First-principles data

[SevenNet-0 (machine-learned potential)] PtPdNi2Ge4 (Pm), +1.5% shear strain between [100] and [010]: energy relative to the unstrained structure = 0.460 meV/atom, shearing stress = 0.654 GPa
[GFN1-xTB (tight binding)] willemite-II Si3N4, (001) in-plane biaxial strain of +3%: energy relative to the unstrained structure = 17.30 meV/atom, avg. in-plane stress (+ = tension) = 8.803 GPa
[MEAM (force field)] L10 PtFe (P4/mmm), (001) in-plane biaxial strain of +0.8%: energy relative to the unstrained structure = 1.018 meV/atom, avg. in-plane stress (+ = tension) = 1.481 GPa
[PBEsol] ZrAsBr, free-standing 2D crystal, uniaxial strain of +2.4% in the sheet plane, transverse to the shortest primitive vector: energy relative to the unstrained structure = 3.445 meV/atom, in-plane uniaxial stress (+ tensile, − compressive) = 1.209 N/m
[SevenNet-l3i5 (machine-learned potential)] In3PAs2 (P3m1), (0001) in-plane biaxial strain of +1.5%: energy relative to the unstrained structure = 3.949 meV/atom, avg. in-plane stress (+ = tension) = 1.446 GPa
[PET-OMat-S (machine-learned potential)] SnHfO4 (Cmmm), (100) in-plane biaxial strain of +0.8%: energy relative to the unstrained structure = 2.452 meV/atom, avg. in-plane stress (+ = tension) = 3.801 GPa
[LDA] beta-cristobalite SiO2 (Fd-3m), ε_[111] = -1.2%, uniaxial: energy relative to the unstrained structure = 1.575 meV/atom, uniaxial normal stress (compression negative) = -2.434 GPa
[PET-OMat-S (machine-learned potential)] Mg3CdO4 (Pm-3m), +2% biaxial strain in the (001) plane: energy relative to the unstrained structure = 6.056 meV/atom, avg. in-plane stress (+ = tension) = 4.209 GPa
[SevenNet-l3i5 (machine-learned potential)] AgCuGa2Se4 (I-4), +1% biaxial strain in the (001) plane: energy relative to the unstrained structure = 0.809 meV/atom, avg. in-plane stress (+ = tension) = 0.534 GPa
[r2SCAN+rVV10] La2Si2O7 (Fd-3m), ε_[001] = -1.6%, uniaxial: energy relative to the unstrained structure = 2.048 meV/atom, uniaxial normal stress (compression negative) = -3.613 GPa
[rigid-ion Morse (force field)] rutile GeO2 (P42/mnm), -0.5% biaxial strain in the (001) plane: energy relative to the unstrained structure = 0.748 meV/atom, avg. in-plane stress (+ = tension) = -2.577 GPa
[SevenNet-l3i5 (machine-learned potential)] InGaS3 (R32), +1.6% biaxial strain in the (0001) plane: energy relative to the unstrained structure = 5.119 meV/atom, avg. in-plane stress (+ = tension) = 2.386 GPa
[PBE] SnZnN2 (R3m), +2.25% biaxial (11-20) strain at constant perpendicular cell length: energy relative to the unstrained structure = 11.78 meV/atom, avg. in-plane stress (+ = tension) = 5.832 GPa
[MACE-MPA-0 (machine-learned potential)] CsRbCl2 (P-3m1), +3% biaxial strain in the (0001) plane: energy relative to the unstrained structure = 3.750 meV/atom, avg. in-plane stress (+ = tension) = 0.481 GPa
[rigid-ion Morse (force field)] Cu2O (Pn-3m), +4.5% biaxial (001) strain at constant perpendicular cell length: energy relative to the unstrained structure = 30.71 meV/atom, avg. in-plane stress (+ = tension) = 7.427 GPa
[GFN1-xTB (tight binding)] Ru11Mo (R32), ε_[1-100] = -0.5%, uniaxial: energy relative to the unstrained structure = 0.316 meV/atom, uniaxial normal stress (compression negative) = -1.633 GPa